| Crystal | Space group | System | Functional | Remark | Formation energy E_f [eV] |
|---|---|---|---|---|---|
| NbMo3S2Se6 | P3m1 | neutral Mo interstitial, 36-atom cell, from the pure elements | PET-MAD-S 1.6 (machine-learned potential) | doubtful: it includes the strain energy of another functional's geometry | 1.4 |
| ScZr4Se8 | R-3m, no. 166 | V_Se^{×} defect (4-fold site), 26-atom supercell, referenced to the pure elements | DFT-HSE06 | doubtful: it includes the strain energy of another functional's geometry | 4.0 |
| TiRh2Si | I4/mmm, no. 139 | Ti_Rh^{×} defect, 32-atom supercell, referenced to the pure elements | r2SCAN+rVV10 | - | 1.0 |
| In6N5As | Cm, no. 8 | V_In^{×} defect (site 3 of 4), 36-atom supercell, referenced to the pure elements | DFT-HSE06 | doubtful: it includes the strain energy of another functional's geometry | 2.3 |
| Sr3Pd3Si | P-1, no. 2 | V_Pd^{×} defect (next to 2 Pd), 28-atom supercell, referenced to the pure elements | PET-OMat-S (machine-learned potential) | - | 1.2 |
| MgZn6Se7 | R3m, no. 160 | V_Se^{×} defect (site 2 of 7), 42-atom supercell, referenced to the pure elements | PET-OMat-S+D3(BJ) (machine-learned potential) | - | 3.5 |
| Y2Ir3Ga | R-3m, no. 166 | Y_Ga^{×} defect, 48-atom supercell, referenced to the pure elements | r2SCAN+SOC | - | 1.7 |
| Pd2Au3AgIn3 | P-62m | neutral Au vacancy, 27-atom cell, from the pure elements | DFT-r2SCAN | - | 0.3 |
| Y3Pt12Ga | P4/mmm, no. 123 | Pt_i^{×} defect, 32-atom supercell, referenced to the pure elements | DFT-r2SCAN | - | 3.4 |
| Cd4SSe3 | Pm, no. 6 | V_Se^{×} defect (site 2 of 6), 32-atom supercell, referenced to the pure elements | DFT-HSE06 | - | 3.0 |
| ScCoCuSn | F-43m, no. 216 | Co_Sc^{×} defect, 32-atom supercell, referenced to the pure elements | DFT-HSE06 | doubtful: it includes the strain energy of another functional's geometry | -5.8 |
| Cd4SnS3Te2 | Cm | neutral Te vacancy (next to 3 Cd and 3 Sn), 30-atom cell, from the pure elements | DFT-HSE06 | doubtful: it includes the strain energy of another functional's geometry | 1.3 |
| Au5Ag4Zn4 | P-1 | neutral Ag vacancy, 26-atom cell, from the pure elements | DFT-PBEsol | - | 0.7 |
| Ca2Pt7CuP3 | I-4m2 | neutral Ca vacancy, 26-atom cell, from the pure elements | DFT-r2SCAN | - | 4.1 |
| YAuBi2 | C2/m, no. 12 | V_Y^{×} defect, 32-atom supercell, referenced to the pure elements | DFT-PBEsol | - | 2.6 |
| Zn6SSe2Te3 | Cm, no. 8 | S_Te^{×} defect (site 2 of 3), 24-atom supercell, referenced to the pure elements | DFT (LDA) | doubtful: it includes the strain energy of another functional's geometry | -0.6 |
| Ca3Au4Zn7 | P-1, no. 2 | V_Au^{×} defect (5-fold site), 28-atom supercell, referenced to the pure elements | DFT-PBEsol | - | 1.9 |
| HfAs | R3m, no. 160 | V_Hf^{×} defect (site 1 of 2), 28-atom cell, Hf-rich growth conditions | DFT-PBEsol | - | 2.6 |
| Mg5ZnIn2 | C2/m, no. 12 | In_Mg^{×} defect (next to 4 In, 6 Mg and 2 Zn), 32-atom supercell, referenced to the pure elements | DFT (LDA) | doubtful: it includes the strain energy of another functional's geometry | 0.0 |
| PdAu2Zn2 | R-3m, no. 166 | V_Au^{×} defect, 35-atom supercell, referenced to the pure elements | DFT-PBEsol | - | 0.7 |
| Nb2Ru3Al | P4/mmm, no. 123 | Nb_Ru^{×} defect (8-fold site), 24-atom supercell, referenced to the pure elements | r2SCAN+D3(BJ)-ATM+SOC | doubtful: it includes the strain energy of another functional's geometry | -0.3 |
| Ca2Ir4ZnGa3 | P-4m2 | neutral Ga-on-Ir antisite (site 3 of 3), 30-atom cell, from the pure elements | PET-OMat-S (machine-learned potential) | - | 0.4 |
| Ba3HfTi2O9 | P-3m1, no. 164 | V_Ba^{×} defect (site 2 of 2), 30-atom supercell, referenced to the pure elements | DFT-r2SCAN | doubtful: this method may have relaxed the cell to another structure than the given one | 9.5 |
| Mg4La2PtAg | Amm2, no. 38 | V_La^{×} defect (next to 3 Ag and 10 Mg), 32-atom supercell, referenced to the pure elements | DFT-r2SCAN | - | 2.0 |
| AuCu5Sn4 | P1 | neutral H interstitial, 30-atom cell, from the pure elements | DFT-r2SCAN | - | 0.6 |
| Cs3PS3 | R3m | neutral P-on-S antisite, 28-atom cell, from the pure elements | MACE-MPA-0 (machine-learned potential) | - | 1.8 |
| Sr2AuZn4Sn3 | P-4m2, no. 115 | V_Sn^{×} defect (4-fold site), 30-atom supercell, referenced to the pure elements | DFT-PBEsol | - | 1.2 |
| V3W3N4 | P4mm, no. 99 | v_N^{×} defect (site 1 of 4), 40-atom supercell, referenced to the pure elements | DFT-HSE06 | doubtful: it includes the strain energy of another functional's geometry | 2.0 |
| Ru3CoAgAl5 | Cm, no. 8 | V_Al^{×} defect (next to 2 Ag, 4 Al, 1 Co and 3 Ru), 30-atom supercell, referenced to the pure elements | DFT-r2SCAN | - | 1.9 |
| SnGe2Si2 | Imm2, no. 44 | Ge_i^{×} defect, 30-atom supercell, referenced to the pure elements | DFT-PBEsol | - | 2.6 |
| KNaAl2Si2 | P4mm, no. 99 | V_Na^{×} defect, 48-atom supercell, referenced to the pure elements | AM05 | doubtful: it includes the strain energy of another functional's geometry | 0.7 |
| Sr2LaRh4Sb3 | P-4m2 | neutral Sr vacancy, 30-atom cell, from the pure elements | DFT-HSE06 | doubtful: it includes the strain energy of another functional's geometry | 2.8 |